- Hf at the Σ7 (321)[-111] symmetric tilt grain boundary in bcc Mo, most stable site, one solute atom per 0.93 nm²: r2SCAN minimum Hf-Mo distance from the solute 2.79 Å, net Bader charge of the Hf solute 1.28 e, atomic volume of the Hf solute (Voronoi) 19.4 Å^3